Cu9 La1 Mg2 [P63/mmc], r2SCAN-optimized geometry | HSE06 + Boltzmann transport with a constant relaxation time (remark: the same calculation in r2SCAN missed its lab check on Hall coefficients for a constant mean free path) | ordinary low-field Hall coefficient R_H for B ∥ a at 295 K (negative for electrons): 1.76 ×10⁻¹⁰ m³/C | normal Hall coefficient at 295 K in a weak magnetic field parallel to c (negative for n-type conduction): -6.54 ×10⁻¹⁰ m³/C | ordinary Hall coefficient R_0 in the weak-field limit at 295 K, averaged over directions (negative for electron-like carriers): -1.01 ×10⁻¹⁰ m³/C
P1 Ti1 [P63/mmc], r2SCAN-optimized geometry | r²SCAN + Boltzmann transport with a constant mean free path (remark: this method missed its lab check; the mean Hall coefficient's sign depends on the scattering that is assumed; the bands' parts of the mean Hall coefficient nearly cancel, so unequal scattering could change even its sign) | ordinary low-field Hall coefficient R_H for B ∥ a at 295 K (negative for electrons): 0.175 ×10⁻¹⁰ m³/C | normal Hall coefficient at 295 K in a weak magnetic field parallel to c (negative for n-type conduction): -2.17 ×10⁻¹⁰ m³/C | ordinary Hall coefficient R_0 in the weak-field limit at 295 K, averaged over directions (negative for electron-like carriers): -0.606 ×10⁻¹⁰ m³/C
Ni4 P4 Ta5 [I4/m], r2SCAN-optimized geometry | LAK + Boltzmann transport with a constant relaxation time (remark: the same calculation in r2SCAN missed its lab check on Hall coefficients for a constant mean free path) | ordinary low-field Hall coefficient R_H for B ∥ a at 295 K (negative for electrons): 2.18 ×10⁻¹⁰ m³/C | normal Hall coefficient at 295 K in a weak magnetic field parallel to c (negative for n-type conduction): 0.570 ×10⁻¹⁰ m³/C | ordinary Hall coefficient R_0 in the weak-field limit at 295 K, averaged over directions (negative for electron-like carriers): 1.65 ×10⁻¹⁰ m³/C
In2 Mg5 [Ibam], r2SCAN cell and atomic positions, with b > a > c | r²SCAN with spin–orbit coupling + Boltzmann transport with a constant mean free path (remark: the same calculation in r2SCAN missed its lab check) | ordinary low-field Hall coefficient R_H for B ∥ a at 295 K (negative for electrons): -1.89 ×10⁻¹⁰ m³/C | normal Hall coefficient at 295 K (low field along b, negative for n-type conduction): -1.32 ×10⁻¹⁰ m³/C | normal Hall coefficient at 295 K in a weak magnetic field parallel to c (negative for n-type conduction): 0.380 ×10⁻¹⁰ m³/C | ordinary Hall coefficient R_0 in the weak-field limit at 295 K, averaged over directions (negative for electron-like carriers): -0.946 ×10⁻¹⁰ m³/C
ZrIrSn [P-62c], r2SCAN structure | PBEsol + Boltzmann transport with a constant mean free path (remark: the same calculation in r2SCAN missed its lab check; so anisotropic that a polycrystal's value can lie far from the mean) | ordinary low-field Hall coefficient R_H for B ∥ a at 295 K (negative for electrons): -9.62 ×10⁻¹⁰ m³/C | normal Hall coefficient at 295 K in a weak magnetic field parallel to c (negative for n-type conduction): -13.6 ×10⁻¹⁰ m³/C | ordinary Hall coefficient R_0 in the weak-field limit at 295 K, averaged over directions (negative for electron-like carriers): -10.9 ×10⁻¹⁰ m³/C
Hf4 Ni1 P1 [P4/mcc], r2SCAN-optimized geometry | LAK + Boltzmann transport with a constant mean free path (remark: the same calculation in r2SCAN missed its lab check; a component's sign depends on the scattering that is assumed) | ordinary low-field Hall coefficient R_H for B ∥ a at 295 K (negative for electrons): -1.00 ×10⁻¹⁰ m³/C | normal Hall coefficient at 295 K in a weak magnetic field parallel to c (negative for n-type conduction): -7.68 ×10⁻¹⁰ m³/C | ordinary Hall coefficient R_0 in the weak-field limit at 295 K, averaged over directions (negative for electron-like carriers): -3.23 ×10⁻¹⁰ m³/C
nickeline (NiAs) [P63/mmc], r2SCAN structure | r²SCAN + Boltzmann transport with a constant mean free path (remark: this method missed its lab check; the lattice has imaginary phonons at 295 K in one or more functionals; the mean Hall coefficient's sign depends on the scattering that is assumed; the bands' parts of the mean Hall coefficient nearly cancel, so unequal scattering could change even its sign) | ordinary low-field Hall coefficient R_H for B ∥ a at 295 K (negative for electrons): 0.136 ×10⁻¹⁰ m³/C | normal Hall coefficient at 295 K in a weak magnetic field parallel to c (negative for n-type conduction): -1.38 ×10⁻¹⁰ m³/C | ordinary Hall coefficient R_0 in the weak-field limit at 295 K, averaged over directions (negative for electron-like carriers): -0.371 ×10⁻¹⁰ m³/C
Ni1 Ta1 Te2 [Pmna], structure relaxed with r2SCAN, axes chosen so that a > b > c | LAK + Boltzmann transport with a constant mean free path (remark: the same calculation in r2SCAN missed its lab check; without dispersion, so weakly bound layers or chains may lie too far apart; so anisotropic that a polycrystal's value can lie far from the mean) | ordinary low-field Hall coefficient R_H for B ∥ a at 295 K (negative for electrons): -9.77 ×10⁻¹⁰ m³/C | normal Hall coefficient at 295 K (low field along b, negative for n-type conduction): 11.5 ×10⁻¹⁰ m³/C | normal Hall coefficient at 295 K in a weak magnetic field parallel to c (negative for n-type conduction): -16.8 ×10⁻¹⁰ m³/C | ordinary Hall coefficient R_0 in the weak-field limit at 295 K, averaged over directions (negative for electron-like carriers): -5.04 ×10⁻¹⁰ m³/C
Pd2 Si2 Sr1 [I4/mmm], r2SCAN-optimized geometry | r²SCAN with spin–orbit coupling + Boltzmann transport with a constant relaxation time (remark: the same calculation in r2SCAN missed its lab check on Hall coefficients for a constant mean free path; a component's sign depends on the scattering that is assumed) | ordinary low-field Hall coefficient R_H for B ∥ a at 295 K (negative for electrons): 1.14 ×10⁻¹⁰ m³/C | normal Hall coefficient at 295 K in a weak magnetic field parallel to c (negative for n-type conduction): -0.571 ×10⁻¹⁰ m³/C | ordinary Hall coefficient R_0 in the weak-field limit at 295 K, averaged over directions (negative for electron-like carriers): 0.569 ×10⁻¹⁰ m³/C
Al1 La1 Pt1 [Pnma], r²SCAN meta-GGA geometry, axes labelled c, a, b from longest to shortest | r²SCAN with spin–orbit coupling + Boltzmann transport with a constant mean free path (remark: the same calculation in r2SCAN missed its lab check; the mean Hall coefficient's sign depends on the scattering that is assumed) | ordinary low-field Hall coefficient R_H for B ∥ a at 295 K (negative for electrons): -6.99 ×10⁻¹⁰ m³/C | normal Hall coefficient at 295 K (low field along b, negative for n-type conduction): -14.1 ×10⁻¹⁰ m³/C | normal Hall coefficient at 295 K in a weak magnetic field parallel to c (negative for n-type conduction): 0.334 ×10⁻¹⁰ m³/C | ordinary Hall coefficient R_0 in the weak-field limit at 295 K, averaged over directions (negative for electron-like carriers): -6.92 ×10⁻¹⁰ m³/C
hexagonal BaTiS3 [P63/mmc], r2SCAN structure | r²SCAN with spin–orbit coupling + Boltzmann transport with a constant mean free path (remark: the same calculation in r2SCAN missed its lab check; its Fermi surface is small, so slight doping could change this greatly; it has a gap, or nearly one, in some functional, so may be no metal; a component's sign depends on the scattering that is assumed; may not be converged) | ordinary low-field Hall coefficient R_H for B ∥ a at 295 K (negative for electrons): -94.7 ×10⁻¹⁰ m³/C | normal Hall coefficient at 295 K in a weak magnetic field parallel to c (negative for n-type conduction): 187 ×10⁻¹⁰ m³/C | ordinary Hall coefficient R_0 in the weak-field limit at 295 K, averaged over directions (negative for electron-like carriers): -0.875 ×10⁻¹⁰ m³/C
ZrCuSiAs [P4/nmm], r2SCAN structure | r²SCAN + Boltzmann transport with a constant relaxation time (remark: this method missed its lab check on Hall coefficients for a constant mean free path; a component's sign depends on the scattering that is assumed; so anisotropic that a polycrystal's value can lie far from the mean) | ordinary low-field Hall coefficient R_H for B ∥ a at 295 K (negative for electrons): -5.74 ×10⁻¹⁰ m³/C | normal Hall coefficient at 295 K in a weak magnetic field parallel to c (negative for n-type conduction): 3.85 ×10⁻¹⁰ m³/C | ordinary Hall coefficient R_0 in the weak-field limit at 295 K, averaged over directions (negative for electron-like carriers): -2.54 ×10⁻¹⁰ m³/C
Ba2 Ni1 Si3 [P-62m], r2SCAN-optimized geometry | HSE06 + Boltzmann transport with a constant mean free path (remark: the same calculation in r2SCAN missed its lab check; the mean Hall coefficient's sign depends on the scattering that is assumed; so anisotropic that a polycrystal's value can lie far from the mean) | ordinary low-field Hall coefficient R_H for B ∥ a at 295 K (negative for electrons): -2.82 ×10⁻¹⁰ m³/C | normal Hall coefficient at 295 K in a weak magnetic field parallel to c (negative for n-type conduction): -33.5 ×10⁻¹⁰ m³/C | ordinary Hall coefficient R_0 in the weak-field limit at 295 K, averaged over directions (negative for electron-like carriers): -13.1 ×10⁻¹⁰ m³/C
tetragonal Mo5Si3 [I4/mcm], r2SCAN-optimized geometry | HSE06 + Boltzmann transport with a constant mean free path (remark: the same calculation in r2SCAN missed its lab check) | ordinary low-field Hall coefficient R_H for B ∥ a at 295 K (negative for electrons): -2.04 ×10⁻¹⁰ m³/C | normal Hall coefficient at 295 K in a weak magnetic field parallel to c (negative for n-type conduction): 2.22 ×10⁻¹⁰ m³/C | ordinary Hall coefficient R_0 in the weak-field limit at 295 K, averaged over directions (negative for electron-like carriers): -0.621 ×10⁻¹⁰ m³/C
Al1 Au4 [P213], r2SCAN-optimized geometry | PBEsol + Boltzmann transport with a constant relaxation time (remark: the same calculation in r2SCAN missed its lab check on Hall coefficients for a constant mean free path; the mean Hall coefficient's sign depends on the scattering that is assumed) | ordinary Hall coefficient R_0 in the weak-field limit at 295 K (negative for electron-like carriers): -3.61 ×10⁻¹⁰ m³/C
shandite (Ni3Pb2S2), r2SCAN-optimized geometry | LAK + Boltzmann transport with a constant relaxation time (remark: the same calculation in r2SCAN missed its lab check on Hall coefficients for a constant mean free path) | ordinary low-field Hall coefficient R_H for B ∥ a at 295 K (negative for electrons): -14.9 ×10⁻¹⁰ m³/C | normal Hall coefficient at 295 K in a weak magnetic field parallel to c (negative for n-type conduction): -26.1 ×10⁻¹⁰ m³/C | ordinary Hall coefficient R_0 in the weak-field limit at 295 K, averaged over directions (negative for electron-like carriers): -18.7 ×10⁻¹⁰ m³/C
Au2 Ba1 In2 [Pnma], r²SCAN meta-GGA geometry, axes labelled c, a, b from longest to shortest | HSE06 + Boltzmann transport with a constant relaxation time (remark: the same calculation in r2SCAN missed its lab check on Hall coefficients for a constant mean free path; so anisotropic that a polycrystal's value can lie far from the mean) | ordinary low-field Hall coefficient R_H for B ∥ a at 295 K (negative for electrons): 2.89 ×10⁻¹⁰ m³/C | normal Hall coefficient at 295 K (low field along b, negative for n-type conduction): 7.51 ×10⁻¹⁰ m³/C | normal Hall coefficient at 295 K in a weak magnetic field parallel to c (negative for n-type conduction): 4.76 ×10⁻¹⁰ m³/C | ordinary Hall coefficient R_0 in the weak-field limit at 295 K, averaged over directions (negative for electron-like carriers): 5.05 ×10⁻¹⁰ m³/C
Al3 Zr4 [P6/mmm], r2SCAN-optimized geometry | r²SCAN with spin–orbit coupling + Boltzmann transport with a constant relaxation time (remark: the same calculation in r2SCAN missed its lab check on Hall coefficients for a constant mean free path; may not be converged) | ordinary low-field Hall coefficient R_H for B ∥ a at 295 K (negative for electrons): 1.26 ×10⁻¹⁰ m³/C | normal Hall coefficient at 295 K in a weak magnetic field parallel to c (negative for n-type conduction): 7.16 ×10⁻¹⁰ m³/C | ordinary Hall coefficient R_0 in the weak-field limit at 295 K, averaged over directions (negative for electron-like carriers): 3.22 ×10⁻¹⁰ m³/C
Ba [Cmcm], structure optimized with r2SCAN, axes chosen so that b > c > a | HSE06 + Boltzmann transport with a constant mean free path (remark: the same calculation in r2SCAN missed its lab check; the structure isn't fully relaxed; the lattice has imaginary phonons at 295 K in one or more functionals) | ordinary low-field Hall coefficient R_H for B ∥ a at 295 K (negative for electrons): 4.92 ×10⁻¹⁰ m³/C | normal Hall coefficient at 295 K (low field along b, negative for n-type conduction): 10.0 ×10⁻¹⁰ m³/C | normal Hall coefficient at 295 K in a weak magnetic field parallel to c (negative for n-type conduction): 32.4 ×10⁻¹⁰ m³/C | ordinary Hall coefficient R_0 in the weak-field limit at 295 K, averaged over directions (negative for electron-like carriers): 15.8 ×10⁻¹⁰ m³/C
B2 LiPd, r2SCAN-optimized geometry | r²SCAN with spin–orbit coupling + Boltzmann transport with a constant relaxation time (remark: the same calculation in r2SCAN missed its lab check on Hall coefficients for a constant mean free path) | ordinary Hall coefficient R_0 in the weak-field limit at 295 K (negative for electron-like carriers): -1.44 ×10⁻¹⁰ m³/C
inverse perovskite Sc3InN, r2SCAN-optimized geometry | r²SCAN + Boltzmann transport with a constant relaxation time (remark: this method missed its lab check on Hall coefficients for a constant mean free path) | ordinary Hall coefficient R_0 in the weak-field limit at 295 K (negative for electron-like carriers): -4.25 ×10⁻¹⁰ m³/C
Au1 In1 Sr1 [Pnma], r²SCAN meta-GGA geometry, axes labelled c, a, b from longest to shortest | PBEsol + Boltzmann transport with a constant relaxation time (remark: the same calculation in r2SCAN missed its lab check on Hall coefficients for a constant mean free path; the mean Hall coefficient's sign depends on the scattering that is assumed) | ordinary low-field Hall coefficient R_H for B ∥ a at 295 K (negative for electrons): 6.48 ×10⁻¹⁰ m³/C | normal Hall coefficient at 295 K (low field along b, negative for n-type conduction): -3.34 ×10⁻¹⁰ m³/C | normal Hall coefficient at 295 K in a weak magnetic field parallel to c (negative for n-type conduction): 3.31 ×10⁻¹⁰ m³/C | ordinary Hall coefficient R_0 in the weak-field limit at 295 K, averaged over directions (negative for electron-like carriers): 2.15 ×10⁻¹⁰ m³/C
Ni2In-type Zr2Al, r2SCAN-optimized geometry | HSE06 + Boltzmann transport with a constant relaxation time (remark: the same calculation in r2SCAN missed its lab check on Hall coefficients for a constant mean free path; a component's sign depends on the scattering that is assumed) | ordinary low-field Hall coefficient R_H for B ∥ a at 295 K (negative for electrons): 0.996 ×10⁻¹⁰ m³/C | normal Hall coefficient at 295 K in a weak magnetic field parallel to c (negative for n-type conduction): 3.32 ×10⁻¹⁰ m³/C | ordinary Hall coefficient R_0 in the weak-field limit at 295 K, averaged over directions (negative for electron-like carriers): 1.77 ×10⁻¹⁰ m³/C
SrPd2P2 [I4/mmm], r2SCAN structure | PBEsol + Boltzmann transport with a constant relaxation time (remark: the same calculation in r2SCAN missed its lab check on Hall coefficients for a constant mean free path; the mean Hall coefficient's sign depends on the scattering that is assumed) | ordinary low-field Hall coefficient R_H for B ∥ a at 295 K (negative for electrons): -0.444 ×10⁻¹⁰ m³/C | normal Hall coefficient at 295 K in a weak magnetic field parallel to c (negative for n-type conduction): 0.399 ×10⁻¹⁰ m³/C | ordinary Hall coefficient R_0 in the weak-field limit at 295 K, averaged over directions (negative for electron-like carriers): -0.163 ×10⁻¹⁰ m³/C